First-principles data

Calculations on Ga on C's site in 3C-SiC in F-43m (charge +1, 2 unpaired electrons, no free-carrier scattering, 1e20 defects/cm³) with r2SCAN + T-matrix and Boltzmann transport (remark: this method missed its lab check on dopants that give free carriers; leaves out scattering by the defect's spin or reorientation; may not be converged in the phonon mesh; rough, as its electronic state depends on the k-points) yield a lattice thermal conductivity at 300 K with defect scattering from the mass difference only of 244 W m⁻¹ K⁻¹.